* individual Pb atom on the (111) surface of Cu: PBEsol (remark: the same calculation in r2SCAN+rVV10 missed its lab check on metal adatoms) energy of adsorption from the free atom (negative for stable adsorption) -3.519 eV